DFT results

HSE06 on r2SCAN geometries run on a-GaZnO (Ga:Zn = 1:5), Zn atom (bonded to 4 O; 2.44 Å from the defect) (the higher in coupling of 2 such) at interstitial H (charge +1; as a hydroxyl; nearest metals Zn at 2.4 Å, Zn at 2.4 Å, Zn at 2.5 Å, Zn at 2.6 Å and Zn at 2.8 Å) (remark: such values missed their lab check; a learned potential made the glass; includes a lasting rearrangement of the glass) finished: ⁶⁷Zn C_Q = 22.3 MHz
r2SCAN run on a-InZnO (In:Zn = 1:2), Zn atom (bonded to 4 O and 1 H; to 5 O without the defect; 1.97 Å from the defect) at an O vacancy holding one H (charge +1; as H on metal; the missing O was bonded to 1 In and 3 Zn; nearest metals Zn at 1.7 Å, In at 1.9 Å, Zn at 2.2 Å, Zn at 2.7 Å and In at 3.3 Å) (remark: such values missed their lab check; a learned potential made the glass; the sign means little, as η is near 1) finished: ⁶⁷Zn C_Q = 12.8 MHz, asymmetry parameter η of the electric field gradient tensor = 0.95
LAK on r2SCAN geometries run on a-GaZnO (Ga:Zn = 1:1), Zn atom (neighbours O at 1.92, 1.95 and 1.97 Å; H at 1.63 Å; nearest metal Ga at 3.09 Å; 1.63 Å from the defect) at an O vacancy holding one H (charge -1; as H on metal; the missing O was bonded to 1 Ga and 3 Zn; nearest metals Zn at 1.7 Å, Zn at 1.9 Å, Ga at 2.2 Å, Zn at 2.6 Å and Ga at 3.2 Å) (remark: such values missed their lab check; a learned potential made the glass; metals trap two of the electrons) finished: ⁶⁷Zn C_Q = -16.8 MHz, asymmetry parameter η of the electric field gradient tensor = 0.29
r2SCAN run on amorphous In-Ga-Zn oxide (In:Ga:Zn = 1:1:2), Zn atom (bonded to 4 O and 1 H; to 4 O without the defect; 1.75 Å from the defect) at an O vacancy with one H 4.8 Å away (charge -1; as H on metal; the missing O was bonded to 1 In and 2 Zn; the metals nearest to the vacant site are In at 1.4 Å, Zn at 2.0 Å, Zn at 2.5 Å, Zn at 3.1 Å and Zn at 3.3 Å) (remark: such values missed their lab check; a learned potential made the glass; metals trap two of the electrons, and in HSE06 such forms are almost never as stable as charge +1) finished: ⁶⁷Zn C_Q = -15.7 MHz, asymmetry parameter η of the electric field gradient tensor = 0.66
r2SCAN run on a-InZnO (In:Zn = 1:5), Zn atom (bonded to 3 O and 1 H; to 3 O without the defect; 1.68 Å from the defect) at interstitial H (charge -1; as H on metal; nearest metals Zn at 1.7 Å, Zn at 1.7 Å, Zn at 2.9 Å, Zn at 3.1 Å and Zn at 3.2 Å) (remark: such values missed their lab check; a learned potential made the glass; usually not the lowest form at this charge) finished: ⁶⁷Zn C_Q = 18.8 MHz, asymmetry parameter η of the electric field gradient tensor = 0.70
LAK on r2SCAN geometries run on amorphous InGaZnO_x (In/Ga/Zn molar ratio 2/1/3), Zn atom (bonded to 4 O; 3.59 Å from the defect) at an O vacancy (charge +2; the missing O was bonded to 2 Ga and 2 Zn; nearest metals Ga at 1.9 Å, Zn at 2.4 Å, Ga at 2.4 Å, Zn at 2.5 Å and Zn at 3.6 Å) (remark: such values missed their lab check; a learned potential made the glass; includes a lasting rearrangement of the glass) finished: ⁶⁷Zn C_Q = 18.3 MHz
HSE06 on r2SCAN geometries run on a-GaZnO (Ga:Zn = 1:2), Zn atom (bonded to 5 O; to 4 O without the defect; 2.69 Å from the defect) at interstitial H (charge -1; as a hydroxyl; nearest metals Ga at 2.3 Å, Zn at 2.4 Å, Zn at 2.6 Å, Zn at 2.7 Å and Zn at 3.0 Å) (remark: such values missed their lab check; a learned potential made the glass; metals trap two of the electrons, and in HSE06 such forms are almost never as stable as charge +1; includes a lasting rearrangement of the glass) finished: ⁶⁷Zn C_Q = -14.0 MHz
HSE06 on r2SCAN geometries run on a-GaZnO (Ga:Zn = 2:1), Zn atom (neighbours O at 1.85, 1.85 and 1.95 Å; nearest metal Zn at 2.96 Å; 2.29 Å from the defect) at an O vacancy (charge +2; the missing O was bonded to 2 Ga and 1 Zn; nearest metals Ga at 2.3 Å, Zn at 2.3 Å, Ga at 2.4 Å, Ga at 3.1 Å and Ga at 3.4 Å) (remark: such values missed their lab check; a learned potential made the glass) finished: ⁶⁷Zn C_Q = 58.0 MHz, asymmetry parameter η of the electric field gradient tensor = 0.40
r2SCAN run on amorphous In-Ga-Zn oxide (In:Ga:Zn = 1:3:6), Zn atom (bonded to 4 O; 2.84 Å from the defect) at interstitial H (charge -1; as H on metal; nearest metals Zn at 1.6 Å, Zn at 1.7 Å, Zn at 2.8 Å, Zn at 2.8 Å and Ga at 2.9 Å) (remark: such values missed their lab check; a learned potential made the glass; usually not the lowest form at this charge; includes a lasting rearrangement of the glass) finished: ⁶⁷Zn C_Q = 13.5 MHz, asymmetry parameter η of the electric field gradient tensor = 0.85
r2SCAN run on low-density a-InGaZnO4 model with ρ = 5.24 g·cm⁻³, Zn atom (bonded to 5 O; to 4 O without the defect; 3.78 Å from the defect) at an O vacancy holding one H (charge -1; as H on metal; the missing O was bonded to 2 In and 1 Zn; nearest metals In at 1.5 Å, In at 1.8 Å, Zn at 2.1 Å, Ga at 3.3 Å and Zn at 3.5 Å) (remark: such values missed their lab check; a learned potential made the glass; it may ionize in a larger cell; metals trap two of the electrons, and in HSE06 such forms are almost never as stable as charge +1) finished: ⁶⁷Zn C_Q = -21.1 MHz, asymmetry parameter η of the electric field gradient tensor = 0.67